Calculated properties

compound & system & theory & remark & log10 of the equilibrium fractional coverage by the intact molecule at 400 °C, ignoring reactions \\
\hline
pristine amorphous HfO$_2$ & MoO2Cl2 adsorbed on a full inhibitor layer of aniline (bound by aniline → C6H6N* + H*; 1.7 per nm²), less one molecule per cell,, 1.19 nm² slab cell, gas phase at 10 Pa & transition-state theory on r2SCAN+rVV10 & not checked against measurements; one patch of a glass that a learned potential made; the reference layer relaxed to a lower form; with estimated vibrations & 0.0 \\